DFT results

crystal; space group; theory; Debye temperature derived from elastic moduli [K]
TiRh2Al; I4/mmm; GGA-PBEsol; 473.1
Sr2Al2O5; No. 46; rigid-ion Morse (force field); 414.6
Ca2CdPSb; Cmc21; PET-OMAD-S (machine-learned potential); 280.7
FeAg6Cu2; No. 69; MACE-MPA-0 (machine-learned potential); 243.6
Ca2RhGeSn; C2/m; GGA-PBEsol; 303.4
Au4Cu2Li3; No. 12; r²SCAN; 222.5
WCoRh7; No. 42; MACE-MPA-0 (machine-learned potential); 462.1
NbRuGe; No. 187; GGA-PBEsol; 416.7
Mg2Cd3S3Se2; R3m; GGA-PBEsol; 226.7
HfIrCoIn; No. 216; GGA-PBEsol; 300.3
Rb3Lu2ScPo6; No. 12; HSE; 150.5
LaY2Ni4Zn2; C2/m; GGA-PBEsol; 280.1